First-principles data

Tl<sub>3</sub>PS<sub>4</sub> (I-43m, #217) / HSE06 / theoretical E<sub>g</sub>^dir: 2.44 eV; vs observed: Tl3PS4 (Pnma): band gap 2.0 eV (from S K emission and absorption edges, error 0.2 eV, X-ray emission and absorption)
MgPt3O6 (Cmmm) / HSE06 / theoretical E<sub>g</sub>^dir: 1.41 eV / density: 10.61 g/cc / E<sub>hull</sub> (compound itself excluded from the hull): -59 meV per atom
LiGeBO<sub>4</sub> (P6<sub>3</sub>, #173) / HSE06 / theoretical E<sub>g</sub>^dir: 6.33 eV
LiTbCr2O8 (P-4n2) / HSE06 (remark: 4f levels left out) / theoretical E<sub>g</sub>^dir: 3.96 eV
B2TeO6 (P-1) / r2SCAN+rVV10 / theoretical E<sub>g</sub>^dir: 4.16 eV
PbAs<sub>2</sub>O<sub>6</sub> (P-31m, #162) / HSE06 / theoretical E<sub>g</sub>^dir: 4.39 eV / density: 6.59 g/cc / E<sub>hull</sub> (compound itself excluded from the hull): -62 meV per atom; vs observed: density 6.42 g/cm³ (288 K)
ZnThN<sub>2</sub> (P6<sub>3</sub>/mmc, #194) / HSE06 / theoretical E<sub>g</sub>^dir: 2.71 eV
Rb<sub>4</sub>HfS<sub>4</sub> (I-42m, #121) / HSE06 / theoretical E<sub>g</sub>^dir: 3.45 eV